Compound; Symmetry; Functional; G-modulus [GPa]; Young's modulus [GPa]
Sc3V2Si3; P63/mcm, No. 193; r²SCAN; 89; 206
La2ZnGaC2; Cm, No. 8; r²SCAN; 31; 81.4